SnLi5 (No. 63)
functional: GGA-PBE
calculated density: 2.41 g cm⁻³
E_coh: 2.16 eV atom⁻¹
density of states at the Fermi energy: 0.39 per eV per atom

AgLuSe2 (No. 109)
functional: r²SCAN+rVV10
calculated density: 7.83 g cm⁻³
formation energy with respect to competing phases: 33 meV per atom
E_coh: 4.60 eV atom⁻¹
measured: AgLuSe2 (orthorhombic, AgErSe2 type, P212121): density = 7.64 g/cm³ (X-ray density)